MnCo5Al4 (R-3m), (10-17) surface by r2SCAN meta-GGA → vacuum work function 4.5 eV
La3InTe2 (Immm), (105) surface by r2SCAN meta-GGA → vacuum work function 3.2 eV
Ti4Al (Imma), (100) surface by DFT (PBEsol) → vacuum work function 4.3 eV
(100)-oriented Cu6 In6 Sm1 surface (#71) by r2SCAN meta-GGA → vacuum work function 4.2 eV
(110)-oriented Mg1 Pt2 Ti1 surface (#123) by r2SCAN meta-GGA → vacuum work function 4.4 eV
(213̄0)-oriented Hf5 Ni1 Sn3 surface (#193), NSP calculation by r2SCAN meta-GGA → vacuum work function 4.3 eV
Tb2FeCo3 (R-3m), (10-17) surface by r2SCAN meta-GGA → vacuum work function 3.1 eV
Gd2Sn (P63/mmc), (11-20) surface by r2SCAN meta-GGA → vacuum work function 3.5 eV
(100)-oriented Fe1 U1 Zn2 surface (#11) by r2SCAN meta-GGA → vacuum work function 4.1 eV
La5Sb3 (P63/mcm), (10-10) surface by r2SCAN+rVV10 → vacuum work function 3.5 eV
(210)-oriented Ge5 La4 Si2 surface (#10) by r2SCAN meta-GGA → vacuum work function 3.4 eV
(110)-oriented Al1 Fe2 Mo1 surface (#225) by r2SCAN meta-GGA → vacuum work function 4.7 eV
(3̄11)-oriented C16 Ta8 Ti7 W1 surface (#2) by r2SCAN meta-GGA → vacuum work function 3.6 eV
Ta4MoAs4 (I4/m), (110) surface by DFT (PBEsol) → vacuum work function 3.9 eV
(010)-oriented Dy3 Sb2 Se1 surface (#71) by r2SCAN+rVV10 → vacuum work function 3.3 eV
(331)-oriented Heusler Rh₂MnGe surface by r2SCAN meta-GGA → vacuum work function 4.4 eV